{"formula": "monoclinic YTa₃N₆", "sg": "P2₁/m", "case": "cobalt interstitial defect", "xc": "r2SCAN", "ΔV_rel(Co_i) [Å³]": 11.4, "change in total cell magnetisation on addition of one cobalt atom [Bohr magnetons]": 0.00}
{"formula": "monoclinic Bi₂In₄S₉", "sg": "P2₁/m", "xc": "a fit to the RPA's screening (on r2SCAN's bands)", "screening wave vector [Å⁻¹]": 1.24}
{"formula": "high-temperature BaGeO₃", "xc": "r2SCAN, averaged at 300 K, over all directions", "mean hole effective mass m_h* [m_e]": 6.12}
{"formula": "CdInAsS", "sg": "R3m", "xc": "r2SCAN+rVV10", "density ρ [g cm⁻³]": 5.20, "energy relative to competing phases [meV per atom]": 20, "energy of cohesion [eV/atom]": 3.07}
{"formula": "tetragonal Mg₈Cd₂₃SnSe₃₂", "sg": "P4̄2m", "xc": "HSEsol", "bandgap calculated with spin–orbit coupling (SOC) [eV]": 0.92, "density ρ [g cm⁻³]": 5.09, "energy relative to competing phases [meV per atom]": 26}
{"formula": "trigonal Sc₂NCl₂", "sg": "P3̄m1", "xc": "vdW-DF3-opt2", "formation energy per atom [eV/atom]": -2.24}
{"formula": "hexagonal LuNi₄B", "sg": "P6/mmm", "xc": "r2SCAN", "magnetization M [Bohr magnetons per atom]": 0.00}
{"formula": "rhombohedral CdGa₄As₄Se", "sg": "R3m", "case": "zinc substitutional on gallium", "xc": "a hydrogen-like model (on r2SCAN's band mass)", "remark": "a hydrogen-like estimate", "acceptor energy level E_A measured from the top of the valence band [eV]": 0.04, "deepest defect transition level, from the nearer of the VBM and CBM [eV]": 0.04}